Simulation summary

Task: estimate the HSE06 ΔSCF on r2SCAN+rVV10 geometries result for a surface Zn atom (bonded to 3 O, and to O of the adsorbate; 1.3 Å below the adsorbate-free surface's top heavy atom; one of 2 alike) beside intact adsorbed CO2 on hydroxylated wurtzite ZnO(0001), with 5.6 bridging OH per nm² (coverage 0.92 per nm²) (remark: the slab has an unscreened polarization field; the slab's own field lowers the top's lines by roughly 0.2 eV against the substrate's; its calibration, in a metal, may not carry over; a bond of the surface opens).
Answer: Zn 2p3/2 binding energy (referenced to the vacuum level of the adsorbate-free surface, calibrated to one measured line) 1024.23 eV